Computed values

HfZrTaVTe8 (space group P2/m) by DFT-LDA (remark: doubtful: it includes the strain energy of another functional's geometry) → alloy formation enthalpy from the P2/m parent compounds HfZrTa2Te8 and HfZrV2Te8 1.322 meV per atom